First-principles data

crystal	space group	case	functional	remark	energy of formation [eV]
cubic AgInBi	No. 216	neutral Ag-on-In antisite (Ag_In), 24 atoms per supercell, pure elements as reference	r2SCAN meta-GGA	doubtful	0.2
trigonal InAlAsSb	No. 156	neutral As-on-In antisite (As_In), 36 atoms per supercell, pure elements as reference	DFT (PBEsol)	-	1.4